{"compound": "low-density amorphous InGaZnO4 (4.75 g/cm³)", "system": "O atom (bonded to 2 Ga and 1 Zn; 2.84 Å from the defect) at an O vacancy holding one H (charge -1; as H on metal; the missing O was bonded to 2 In and 1 Ga; nearest metals Ga at 1.9 Å, In at 2.0 Å, In at 3.1 Å, Zn at 3.1 Å and In at 3.8 Å)", "method": "HSE06 on r²SCAN geometries", "remark": "such values missed their lab check; a learned potential made the glass; it may ionize in a larger cell; metals trap two of the electrons, and in HSE06 such forms are almost never as stable as charge +1", "¹⁷O quadrupole coupling constant (C_Q) [MHz]": 5.32}